[HSE06 on r²SCAN geometries] amorphous InGaZnO4, O atom (bonded to 1 In, 1 Ga and 1 Zn; to 1 In, 1 Ga and 2 Zn without the defect; 3.64 Å from the defect) at interstitial H (charge -1; as a hydroxyl; nearest metals Ga at 2.6 Å, Zn at 2.6 Å, Zn at 2.7 Å, In at 3.0 Å and Ga at 3.2 Å) (remark: such values missed their lab check; a learned potential made the glass; it may ionize in a larger cell; metals trap two of the electrons, and in HSE06 such forms are almost never as stable as charge +1; includes a lasting rearrangement of the glass): ¹⁷O quadrupolar coupling constant C_Q = 5.17 MHz